Simulation summary

We ran r2SCAN meta-GGA on SnO2 (P42/mnm) at a substitutional I doping level of 5.7×10²⁰/cm³ (1.04% of O positions) (neutral dopant superlattice, lattice fixed at the undoped r2SCAN value, Cs site, without SOC) (remark: not checked against measurements; another form is close in energy, and other methods may prefer it) and found that its relative band velocity at EF (doped/undoped, with the dopant-array band-folding correction) is 0.98, its Bloch character of the unfolded band at the Fermi energy is 96 %, its I character of the band at the Fermi surface is 1.2 % and its site-projected band weight at the Fermi surface (replaced atom, before doping) is 0.5 %. We ran TASK on r2SCAN geometries on GaSb (F-43m) at a substitutional Sn doping level of 5.5×10²⁰ cm⁻³ (Ga-site dopant fraction x = 3.12%) (neutral dopants in a periodic supercell, lattice constants fixed at the undoped r2SCAN+rVV10 values, without SOC) (remark: not checked against measurements) and found that its relative band velocity at EF (doped/undoped, with the dopant-array band-folding correction) is 0.96, its Bloch character of the unfolded band at the Fermi energy is 82 %, its Sn character of the band at the Fermi surface is 6.8 % and its site-projected band weight at the Fermi surface (replaced atom, before doping) is 1.5 %. When Zn2SnO4 (P4122) with W on 6.25% of the Sn sites (7.7×10²⁰ cm⁻³) (periodic array of neutral dopants, at the undoped r2SCAN lattice, no spin-orbit coupling) is calculated with LAK on r2SCAN geometries (remark: not checked against measurements; the mass is rough, as the band is strongly mixed; dopant states pin the Fermi level, so the carrier count is an estimate), the conduction electron group velocity as a fraction of the undoped band's at the filling level for one electron per dopant atom, corrected for folding by the dopant superlattice is 0.92. We ran LAK on r2SCAN geometries on Ga-doped MgZnO2 (Pmc2₁), 12.5% Ga_Mg, 2.6×10²¹ cm⁻³ (ordered-alloy model without spin-orbit coupling, periodic arrangement of neutral dopant atoms, undoped bulk r2SCAN cell dimensions) (remark: not checked against measurements) and found that its relative band velocity at EF (doped/undoped, with the dopant-array band-folding correction) is 0.99, its Bloch character of the unfolded band at the Fermi energy is 93 %, its Ga character of the band at the Fermi surface is 7.4 % and its site-projected band weight at the Fermi surface (replaced atom, before doping) is 1.1 %. When AlSb (F-43m) at a substitutional Cd doping level of 2.7×10²⁰ cm⁻³ (Al-site dopant fraction x = 1.56%) (neutral dopants in a periodic supercell, lattice constants fixed at the undoped r2SCAN+rVV10 values, without SOC) is calculated with TASK on r2SCAN geometries (remark: not checked against measurements), the relative band velocity at EF (doped/undoped, with the dopant-array band-folding correction) is 0.91, the Bloch character of the unfolded band at the Fermi energy is 80 %, the Cd character of the band at the Fermi surface is 2.8 % and the site-projected band weight at the Fermi surface (replaced atom, before doping) is 0.2 %. When Si-doped MgZnO2 (Pmc2₁), 12.5% Si_Mg, 2.6×10²¹ cm⁻³ (ordered-alloy model without spin-orbit coupling, periodic arrangement of neutral dopant atoms, undoped bulk r2SCAN cell dimensions) is calculated with HSE06 on r2SCAN geometries (remark: not checked against measurements), the relative band velocity at EF (doped/undoped, with the dopant-array band-folding correction) is 0.90, the Bloch character of the unfolded band at the Fermi energy is 85 %, the Si character of the band at the Fermi surface is 1.4 % and the site-projected band weight at the Fermi surface (replaced atom, before doping) is 1.0 %. We ran TASK on r2SCAN geometries on Zn2SnO4 (P4122) with In on 3.12% of the Zn sites (7.7×10²⁰ cm⁻³) (periodic array of neutral dopants, site beside 6 O, at the undoped r2SCAN lattice, site symmetry 2, no spin-orbit coupling) (remark: not checked against measurements; another form is close in energy, and other methods may prefer it) and found that its relative band velocity at EF (doped/undoped, with the dopant-array band-folding correction) is 1, its Bloch character of the unfolded band at the Fermi energy is 98 %, its In character of the band at the Fermi surface is 1.8 % and its site-projected band weight at the Fermi surface (replaced atom, before doping) is 0.5 %. When In2O3 (Ia-3) with Cl on 1.04% of the O sites (4.8×10²⁰ cm⁻³) (periodic array of neutral dopants, at the undoped r2SCAN lattice, no spin-orbit coupling) is calculated with LAK on r2SCAN geometries (remark: not checked against measurements), the relative band velocity at EF (doped/undoped, with the dopant-array band-folding correction) is 1, the Bloch character of the unfolded band at the Fermi energy is 99 %, the Cl character of the band at the Fermi surface is 0.4 % and the site-projected band weight at the Fermi surface (replaced atom, before doping) is 0.4 %. When InGaZnO4 (R3m) with Zr on 4% of the In sites (4.9×10²⁰ cm⁻³) (crystal with Ga and Zn in separate layers, periodic array of neutral dopants, at the undoped r2SCAN lattice, no spin-orbit coupling) is calculated with LAK on r2SCAN geometries (remark: not checked against measurements), the relative band velocity at EF (doped/undoped, with the dopant-array band-folding correction) is 0.99, the Bloch character of the unfolded band at the Fermi energy is 99 %, the Zr character of the band at the Fermi surface is 0.2 % and the site-projected band weight at the Fermi surface (replaced atom, before doping) is 1.1 %. When α-Ga2O3 (R-3c) doped with Zr on 1.56% of the Ga sites (6.5×10²⁰ cm⁻³) (periodic dopants in the neutral charge state, lattice vectors of the r2SCAN-relaxed undoped host, spin-orbit effects omitted) is calculated with r2SCAN meta-GGA (remark: not checked against measurements), the relative band velocity at EF (doped/undoped, with the dopant-array band-folding correction) is 0.99, the Bloch character of the unfolded band at the Fermi energy is 98 %, the Zr character of the band at the Fermi surface is 0.3 % and the site-projected band weight at the Fermi surface (replaced atom, before doping) is 0.8 %. When GaAs (F-43m) with P on 3.12% of the As sites (6.9×10²⁰ cm⁻³) (periodic array of neutral dopants, at the undoped r2SCAN lattice, no spin-orbit coupling) is calculated with r2SCAN meta-GGA (remark: not checked against measurements), the conduction electron group velocity as a fraction of the undoped band's at the filling level for one electron per dopant atom, corrected for folding by the dopant superlattice is 0.99, the unfolded conduction band (CB) weight at the Fermi level for an electron density equal to the dopant density is 100 %, the contribution of phosphorus orbitals to the conduction band at the hypothetical Fermi surface for one electron per dopant is 1.6 % and the host CB weight on the substitution site before doping (at EF for one electron per dopant) is 1.2 %. When Si-doped MgZnO2 (Pmc2₁), 6.25% Si_Mg, 1.3×10²¹ cm⁻³ (ordered-alloy model without spin-orbit coupling, periodic arrangement of neutral dopant atoms, undoped bulk r2SCAN cell dimensions) is calculated with LAK on r2SCAN geometries (remark: not checked against measurements), the relative band velocity at EF (doped/undoped, with the dopant-array band-folding correction) is 0.98, the Bloch character of the unfolded band at the Fermi energy is 91 %, the Si character of the band at the Fermi surface is 1.4 % and the site-projected band weight at the Fermi surface (replaced atom, before doping) is 0.6 %. We ran LAK on r2SCAN geometries on diamond (Fd-3m) with As on 0.781% of the C sites (1.4×10²¹ cm⁻³) (periodic array of neutral dopants, at the undoped r2SCAN lattice, no spin-orbit coupling) (remark: not checked against measurements) and found that its relative band velocity at EF (doped/undoped, with the dopant-array band-folding correction) is 1, its Bloch character of the unfolded band at the Fermi energy is 85 %, its As character of the band at the Fermi surface is 8.1 % and its site-projected band weight at the Fermi surface (replaced atom, before doping) is 0.8 %. When InN (space group P63mc) with 1.39% Sn occupancy of the In sites (4.5×10²⁰ Sn atoms per cm³) (periodic dopants in the neutral charge state, lattice vectors of the r2SCAN-relaxed undoped host, spin-orbit effects omitted) is calculated with LAK on r2SCAN geometries (remark: not checked against measurements), the relative band velocity at EF (doped/undoped, with the dopant-array band-folding correction) is 1, the Bloch character of the unfolded band at the Fermi energy is 99 %, the Sn character of the band at the Fermi surface is 0.7 % and the site-projected band weight at the Fermi surface (replaced atom, before doping) is 0.6 %. When the 4H polytype of SiC (P6₃mc) with sulfur substituted for 2.78% of its silicon atoms (1.3×10²¹ dopants per cm³) (q = 0 dopants repeated periodically, hexagonal site bonded to 4 C, r2SCAN lattice constants of the undoped host, Cₛ site symmetry, spin-orbit omitted) is calculated with HSE06 on r2SCAN geometries (remark: not checked against measurements; another form is close in energy, and other methods may prefer it), the conduction electron group velocity as a fraction of the undoped band's at the filling level for one electron per dopant atom, corrected for folding by the dopant superlattice is 0.98, the unfolded conduction band (CB) weight at the Fermi level for an electron density equal to the dopant density is 74 %, the contribution of sulfur orbitals to the conduction band at the hypothetical Fermi surface for one electron per dopant is 3.7 % and the host CB weight on the substitution site before doping (at EF for one electron per dopant) is 1.9 %. When silicon-doped c-BN (F-43m) (Si on 3.12% of B sites, 2.7×10²¹ Si atoms per cm³) (periodic dopants in the neutral charge state, lattice vectors of the r2SCAN-relaxed undoped host, spin-orbit effects omitted) is calculated with LAK on r2SCAN geometries (remark: not checked against measurements), the relative band velocity at EF (doped/undoped, with the dopant-array band-folding correction) is 0.99, the Bloch character of the unfolded band at the Fermi energy is 92 %, the Si character of the band at the Fermi surface is 11 % and the site-projected band weight at the Fermi surface (replaced atom, before doping) is 2.0 %. We ran LAK on r2SCAN geometries on GaAs (F-43m) at a substitutional Ca doping level of 3.4×10²⁰ cm⁻³ (Ga-site dopant fraction x = 1.56%) (periodic dopants in the neutral charge state, lattice vectors of the r2SCAN-relaxed undoped host, spin-orbit effects omitted) (remark: not checked against measurements; the mass is rough, as the band is strongly mixed) and found that its relative band velocity at EF (doped/undoped, with the dopant-array band-folding correction) is 0.71. We ran HSE06 on r2SCAN geometries on anatase TiO2 (I41/amd) with Sn on 6.25% of the Ti sites (1.8×10²¹ cm⁻³) (periodic array of neutral dopants, at the undoped r2SCAN lattice, no spin-orbit coupling) (remark: not checked against measurements) and found that its conduction electron group velocity as a fraction of the undoped band's at the filling level for one electron per dopant atom, corrected for folding by the dopant superlattice is 1.01, its unfolded conduction band (CB) weight at the Fermi level for an electron density equal to the dopant density is 87 %, its contribution of tin orbitals to the conduction band at the hypothetical Fermi surface for one electron per dopant is 0.0 % and its host CB weight on the substitution site before doping (at EF for one electron per dopant) is 6.0 %. When BAs (F-43m) with Si on 6.25% of the B sites (2.3×10²¹ cm⁻³) (periodic array of neutral dopants, at the undoped r2SCAN lattice, no spin-orbit coupling) is calculated with HSE06 on r2SCAN geometries (remark: not checked against measurements), the relative band velocity at EF (doped/undoped, with the dopant-array band-folding correction) is 1.01, the Bloch character of the unfolded band at the Fermi energy is 97 %, the Si character of the band at the Fermi surface is 6.8 % and the site-projected band weight at the Fermi surface (replaced atom, before doping) is 2.8 %. When P-4m2 GaAlAs2 with 6.8×10²⁰ Si atoms/cm³ occupying 6.25% of the Al positions (ordered-alloy model without spin-orbit coupling, periodic arrangement of neutral dopant atoms, undoped bulk r2SCAN cell dimensions) is calculated with TASK on r2SCAN geometries (remark: not checked against measurements), the relative band velocity at EF (doped/undoped, with the dopant-array band-folding correction) is 0.94, the Bloch character of the unfolded band at the Fermi energy is 94 %, the Si character of the band at the Fermi surface is 3.8 % and the site-projected band weight at the Fermi surface (replaced atom, before doping) is 0.7 %. We ran LAK on r2SCAN geometries on GaP (F-43m) at a substitutional Mg doping level of 3.9×10²⁰ cm⁻³ (Ga-site dopant fraction x = 1.56%) (periodic dopants in the neutral charge state, lattice vectors of the r2SCAN-relaxed undoped host, spin-orbit effects omitted) (remark: not checked against measurements) and found that its relative band velocity at EF (doped/undoped, with the dopant-array band-folding correction) is 0.94, its Bloch character of the unfolded band at the Fermi energy is 92 %, its Mg character of the band at the Fermi surface is 0.5 % and its site-projected band weight at the Fermi surface (replaced atom, before doping) is 0.4 %. We ran TASK on r2SCAN geometries on Hf_Ti-doped cubic SrTiO3 (Pm-3m) at 3.7% Ti-site occupancy (6.2×10^20 cm^-3) (periodic dopants in the neutral charge state, lattice vectors of the r2SCAN-relaxed undoped host, spin-orbit effects omitted) (remark: not checked against measurements; forms that distort the whole host were lower) and found that its conduction electron group velocity as a fraction of the undoped band's at the filling level for one electron per dopant atom, corrected for folding by the dopant superlattice is 1.02, its unfolded conduction band (CB) weight at the Fermi level for an electron density equal to the dopant density is 80 %, its contribution of hafnium orbitals to the conduction band at the hypothetical Fermi surface for one electron per dopant is 0.1 % and its host CB weight on the substitution site before doping (at EF for one electron per dopant) is 3.6 %. We ran r2SCAN meta-GGA on InP (F-43m) at a substitutional As doping level of 3.1×10²⁰ cm⁻³ (P-site dopant fraction x = 1.56%) (neutral dopants in a periodic supercell, lattice constants fixed at the undoped r2SCAN+rVV10 values, without SOC) (remark: not checked against measurements) and found that its conduction electron group velocity as a fraction of the undoped band's at the filling level for one electron per dopant atom, corrected for folding by the dopant superlattice is 1, its unfolded conduction band (CB) weight at the Fermi level for an electron density equal to the dopant density is 100 %, its contribution of arsenic orbitals to the conduction band at the hypothetical Fermi surface for one electron per dopant is 0.5 % and its host CB weight on the substitution site before doping (at EF for one electron per dopant) is 0.6 %. When P-4m2 InAlP2 with 3.4×10²⁰ Mg atoms/cm³ occupying 3.12% of the Al positions (ordered-alloy model without spin-orbit coupling, periodic arrangement of neutral dopant atoms, undoped bulk r2SCAN cell dimensions) is calculated with LAK on r2SCAN geometries (remark: not checked against measurements), the relative band velocity at EF (doped/undoped, with the dopant-array band-folding correction) is 0.97, the Bloch character of the unfolded band at the Fermi energy is 89 %, the Mg character of the band at the Fermi surface is 0.4 % and the site-projected band weight at the Fermi surface (replaced atom, before doping) is 0.2 %. When 3C-SiC (space group F-43m) doped with 3.0×10²¹ cm⁻³ Be occupying 6.25% of the Si sites (periodic doping, neutral charge state, lattice vectors held at pristine r2SCAN values, -43m symmetry at the dopant, SOC off) is calculated with r2SCAN meta-GGA (remark: not checked against measurements; another form is close in energy, and other methods may prefer it; the band is ill-defined at some k-points; the mass is rough, as the band is strongly mixed), the relative band velocity at EF (doped/undoped, with the dopant-array band-folding correction) is 0.92. When AlP (F-43m) at a substitutional Se doping level of 7.6×10²⁰ cm⁻³ (P-site dopant fraction x = 3.12%) (periodic dopants in the neutral charge state, lattice vectors of the r2SCAN-relaxed undoped host, spin-orbit effects omitted) is calculated with LAK on r2SCAN geometries (remark: not checked against measurements), the relative band velocity at EF (doped/undoped, with the dopant-array band-folding correction) is 1.01, the Bloch character of the unfolded band at the Fermi energy is 91 %, the Se character of the band at the Fermi surface is 2.9 % and the site-projected band weight at the Fermi surface (replaced atom, before doping) is 1.4 %. When P-4m2 InAlP2 with 3.4×10²⁰ Sn atoms/cm³ occupying 3.12% of the Al positions (ordered-alloy model without spin-orbit coupling, periodic arrangement of neutral dopant atoms, undoped bulk r2SCAN cell dimensions) is calculated with LAK on r2SCAN geometries (remark: not checked against measurements), the conduction electron group velocity as a fraction of the undoped band's at the filling level for one electron per dopant atom, corrected for folding by the dopant superlattice is 0.97, the unfolded conduction band (CB) weight at the Fermi level for an electron density equal to the dopant density is 93 %, the contribution of tin orbitals to the conduction band at the hypothetical Fermi surface for one electron per dopant is 5.1 % and the host CB weight on the substitution site before doping (at EF for one electron per dopant) is 0.6 %. We ran LAK on r2SCAN geometries on Ge-doped BAs (F-43m, 6.25% of B sites substituted, 2.3×10²¹ cm⁻³) (periodic dopants in the neutral charge state, lattice vectors of the r2SCAN-relaxed undoped host, spin-orbit effects omitted) (remark: not checked against measurements) and found that its relative band velocity at EF (doped/undoped, with the dopant-array band-folding correction) is 1, its Bloch character of the unfolded band at the Fermi energy is 88 %, its Ge character of the band at the Fermi surface is 9.5 % and its site-projected band weight at the Fermi surface (replaced atom, before doping) is 2.7 %. When In2O3 (Ia-3) with Bi on 3.12% of the In sites (9.5×10²⁰ cm⁻³) (periodic array of neutral dopants, site beside 6 O, at the undoped r2SCAN lattice, site symmetry -3, no spin-orbit coupling) is calculated with HSE06 on r2SCAN geometries (remark: not checked against measurements; another form is close in energy, and other methods may prefer it), the conduction electron group velocity as a fraction of the undoped band's at the filling level for one electron per dopant atom, corrected for folding by the dopant superlattice is 0.96, the unfolded conduction band (CB) weight at the Fermi level for an electron density equal to the dopant density is 85 %, the contribution of bismuth orbitals to the conduction band at the hypothetical Fermi surface for one electron per dopant is 2.1 % and the host CB weight on the substitution site before doping (at EF for one electron per dopant) is 1.7 %. We ran TASK on r2SCAN geometries on Si3Ge (P-4m2) with Tl on 4.17% of the Si sites (1.5×10²¹ cm⁻³) (ordered alloy, periodic array of neutral dopants, site beside 2 Si and 2 Ge, at the undoped r2SCAN lattice, site symmetry mm2, no spin-orbit coupling) (remark: not checked against measurements; another form is close in energy, and other methods may prefer it; the band is ill-defined at some k-points; the mass is rough, as the band is strongly mixed) and found that its relative band velocity at EF (doped/undoped, with the dopant-array band-folding correction) is 0.97. When CdTe (F-43m) at a substitutional Sb doping level of 2.3×10²⁰ cm⁻³ (Te-site dopant fraction x = 1.56%) (neutral dopants in a periodic supercell, lattice constants fixed at the undoped r2SCAN+rVV10 values, without SOC) is calculated with r2SCAN meta-GGA (remark: not checked against measurements; its carriers are neither clearly free nor bound), the unfolded valence-band group velocity relative to the undoped host at the one-hole-per-dopant Fermi level is 0.84, the unfolded valence-band spectral weight retained at the filling level for one hole per dopant atom is 61 %, the Sb share of the valence band at the Fermi level for one hole per dopant is 16 % and the share of the band on the replaced atom before doping, valence band, at the level that one hole per dopant would reach is 1.3 %. We ran HSE06 on r2SCAN geometries on O-doped SiGe (F-43m, 6.25% of Si sites substituted, 1.5×10²¹ cm⁻³) (ordered alloy, periodic array of neutral dopants, at the undoped r2SCAN lattice, site symmetry mm2, no spin-orbit coupling) (remark: not checked against measurements; the host is distorted throughout the cell; another form is close in energy, and other methods may prefer it) and found that its conduction electron group velocity as a fraction of the undoped band's at the filling level for one electron per dopant atom, corrected for folding by the dopant superlattice is 0.90, its unfolded conduction band (CB) weight at the Fermi level for an electron density equal to the dopant density is 70 %, its contribution of oxygen orbitals to the conduction band at the hypothetical Fermi surface for one electron per dopant is 2.6 % and its host CB weight on the substitution site before doping (at EF for one electron per dopant) is 3.0 %.